1. bilayer of ZrSSe (Se-Zr-S from the bottom) on GaSe with its upper layer shifted 7/12 of the cell's long diagonal from AbbA AbC stacking, stacking letters from the bottom up, uppercase anions and lowercase cations, common strained lattice, AbbA BcA at a shift of 1/3: r2SCAN+rVV10 (remark: not checked against measurements) ΔE relative to the AbbA BcA configuration 17.66 meV per unit cell, distance from the top atomic plane of the lower layer to the bottom atomic plane of the upper layer 3.306 Å, dipole potential step (upper vacuum relative to lower vacuum) 43.9 mV
2. parallel bilayer of CdI2-type ZnBr2 on GaSe in AbbA AbC stacking, atomic planes listed from the bottom, A/B/C for anions, layers strained to share one in-plane unit cell: rev-vdW-DF2 (remark: not checked against measurements; sensitive to the choice of valence shells) ΔE relative to the AbbA BcA configuration 58.06 meV per unit cell, distance from the top atomic plane of the lower layer to the bottom atomic plane of the upper layer 3.843 Å
3. bilayer of PtSSe (Se-Pt-S from the bottom) on GaS midway between AbbA BcA and AbbA CaB stacking, atomic planes listed from the bottom, A/B/C for anions, layers strained to share one in-plane unit cell: HSE06-D3(BJ) on r2SCAN+rVV10 geometries (remark: not checked against measurements; sensitive to the layer spacing, which this method didn't relax) ΔE relative to the AbbA BcA configuration 20.40 meV per unit cell